DFT results

We ran r²SCAN on Pb3ZnSe2Te2 (space group R3m) and found that its conduction-band effective mass is 0.20 m₀.